First-principles data

Crystal  System  Theory  Remark  Energy required to break the bond at T = 0 K [eV]
the gas-phase dissociation Ru(CO)4(thf) → Ru(CO)4 + THF  thf: tetrahydrofuran  ωB97M-V//ωB97X-D3(BJ)  not checked against measurements  0.66
the gas-phase dissociation V(iPr)Cl3 → V(iPr)Cl2 + Cl  -  ωB97M-V//ωB97X-D3(BJ)  not checked against measurements  3.25
the gas-phase dissociation TeHPh → TeH + Ph  -  CCSD(T)//ωB97X-D3(BJ)  not checked against measurements  2.68
the gas-phase dissociation InCl2(SMe) → InCl2 + SMe  -  PBE0-D3(BJ)//ωB97X-D3(BJ)  not checked against measurements  2.71